DFT-HSE06 predicts that the C(O)-H(i) complex in HfZrO4 (hafnium zirconium oxide) (space group Pc, no. 7) (at an O site coordinated by 2 Hf and 2 Zr (mean distance 2.19 Å), magnetic moment 1 μB in charge state 0 and 0 μB in charge state -1, metastable configuration in charge state 0) (remark: one charge is never the lowest (negative U); such barriers missed their lab check, and real ones can be far lower) has a classical e⁻ capture barrier (CCD curve crossing, q_initial = 0) of 1.01 eV and an Eb (Marcus), electron capture, q = 0 of 1.03 eV.
DFT-r2SCAN predicts that the Mg(Si)-Li(i) complex in α-quartz SiO2 (space group P3_221, no. 154) (total magnetic moment 2 μB for q = +1 and 1 μB for q = 0) (remark: the spin is unsure; such barriers missed their lab check, and real ones can be far lower) has a classical thermal barrier for hole capture from the 1D configuration-coordinate model, starting charge state 0 of 0.03 eV and a non-radiative hole-capture barrier by Marcus theory, starting from charge state 0 of 0.04 eV.
DFT-r2SCAN predicts that the Ba(Hf)-Ta(Hf) complex in monoclinic HfO2 (space group P2_1/c, no. 14) (total magnetic moment 1 μB for q = +2 and 0 μB for q = +1) (remark: one charge would lose its carrier to a band; from an extrapolated curve; such barriers missed their lab check, and real ones can be far lower) has a classical e⁻ capture barrier (CCD curve crossing, q_initial = +2) of 1.74 eV.
DFT-r2SCAN predicts that a vacancy of Al in rhombohedral LaAlO3 (space group R-3c) (net spin 1 μB at charge -2 and 0 μB at charge -3) (remark: one charge is never the lowest (negative U); from an extrapolated curve; such barriers missed their lab check, and real ones can be far lower) has a classical thermal barrier for hole capture from the 1D configuration-coordinate model, starting charge state -3 of 0.00 eV and a non-radiative hole-capture barrier by Marcus theory, starting from charge state -3 of 0.00 eV.
HISS gives Te(O) in c-In2O3 (total magnetic moment 0 μB for q = +2 and 1 μB for q = +1) (remark: one charge is never the lowest (negative U); the host also self-traps holes; such barriers missed their lab check, and real ones can be far lower) a classical thermal barrier for hole capture from the 1D configuration-coordinate model, starting charge state +1 of 0.47 eV.
DFT-r2SCAN gives Ge(La) in A-La2O3 (N↑ − N↓ equivalent to 1 μB at q = 0 and 0 μB at q = -1, higher-lying local minimum at q = 0) (remark: one charge is never the lowest (negative U); such barriers missed their lab check, and real ones can be far lower) a classical e⁻ capture barrier (CCD curve crossing, q_initial = 0) of 0.37 eV and an Eb (Marcus), electron capture, q = 0 of 0.39 eV.
HISS predicts that the P(Si)-V(C) complex in 4H-SiC (hk configuration, Si(h) and C(k) sites, total magnetic moment 1 μ_B for q = 0 and 0 μ_B for q = -1) (remark: such barriers missed their lab check, and real ones can be far lower) has a classical e⁻ capture barrier (CCD curve crossing, q_initial = 0) of 0.07 eV, an Eb (Marcus), electron capture, q = 0 of 0.02 eV and a non-radiative hole-capture barrier by Marcus theory, starting from charge state -1 of 1.88 eV.
HISS predicts that Ge on Al's site next to a vacancy of O in alpha-Al2O3 (space group R-3c) (net spin 0 μB at charge +1 and 1 μB at charge 0) (remark: such barriers missed their lab check, and real ones can be far lower) has a classical e⁻ capture barrier (CCD curve crossing, q_initial = +1) of 0.40 eV and an Eb (Marcus), electron capture, q = +1 of 0.41 eV.
DD-r²SCAN gives the Au(Si)-C(i) complex in diamond cubic Si (space group Fd-3m, no. 227) (total magnetic moment 0 μB for q = -1 and 1 μB for q = -2) (remark: the same atoms are lower as another defect; the spin is unsure; may be a broken-symmetry spin state; from an extrapolated curve; such barriers missed their lab check, and real ones can be far lower) a classical thermal barrier for hole capture from the 1D configuration-coordinate model, starting charge state -2 of 2.47 eV.
DFT-r2SCAN gives the O(C)-V(C) complex in diamond (C) (total magnetic moment 0 μB for q = +2 and 1 μB for q = +1) (remark: may be a broken-symmetry spin state; one charge would lose its carrier to a band; such barriers missed their lab check, and real ones can be far lower) a classical thermal barrier for hole capture from the 1D configuration-coordinate model, starting charge state +1 of 0.06 eV and a non-radiative hole-capture barrier by Marcus theory, starting from charge state +1 of 0.06 eV.
DFT-r2SCAN predicts that H(i) in cubic Y2O3 (N↑ − N↓ equivalent to 1 μB at q = 0 and 0 μB at q = -1, higher-lying local minimum at q = 0) (remark: one charge is never the lowest (negative U); the host also self-traps holes; from an extrapolated curve; such barriers missed their lab check, and real ones can be far lower) has a classical thermal barrier for hole capture from the 1D configuration-coordinate model, starting charge state -1 of 0.01 eV and a non-radiative hole-capture barrier by Marcus theory, starting from charge state -1 of 0.00 eV.
HISS predicts that V(P) in zinc-blende GaP (total magnetic moment 1 μB for q = 0 and 0 μB for q = -1) (remark: one charge is never the lowest (negative U); one vibration describes it poorly; such barriers missed their lab check, and real ones can be far lower) has a classical e⁻ capture barrier (CCD curve crossing, q_initial = 0) of 0.18 eV and an Eb (Marcus), electron capture, q = 0 of 0.05 eV.